First-principles data

Pt5AgZn6 [Cmmm], neutral Pt vacancy (site 1 of 3), 36-atom cell, from the pure elements; HSE (remark: doubtful: it includes the strain energy of another functional's geometry); defect formation energy: 1.98 eV
GaIn6PAs6 [Imm2], neutral V(As) center (site 1 of 6), 28-atom cell, from the pure elements; r2SCAN+SOC (remark: doubtful: it includes the strain energy of another functional's geometry); defect formation energy: 2.69 eV
SnSi5C2Ge4 [P1], neutral V(Ge) center (site 2 of 4), 24-atom cell, from the pure elements; PET-OMat-S (machine-learned potential); defect formation energy: -0.35 eV
Zn5Pd4Sr2 [Fmmm], neutral V(Pd) center, 33-atom cell, from the pure elements; r²SCAN; defect formation energy: 1.69 eV
HgCdSe2 [I-42d], neutral V(Hg) center, 32-atom cell, from the pure elements; HSE (remark: doubtful: it includes the strain energy of another functional's geometry); defect formation energy: 3.29 eV
In2Ag3La [P63/mmc], neutral In(Ag) center (11-fold site), 36-atom cell, from the pure elements; SevenNet-l3i5 (machine-learned potential); defect formation energy: -0.04 eV
ZrI2, neutral V(I) center (site 2 of 2) in a sheet, 36-atom cell, I-rich; GGA-PBEsol; defect formation energy: 3.23 eV
Hf2CSn [R-3m], neutral C vacancy, 28-atom cell, from the pure elements; MS-PBEl (remark: doubtful: it includes the strain energy of another functional's geometry); defect formation energy: 3.05 eV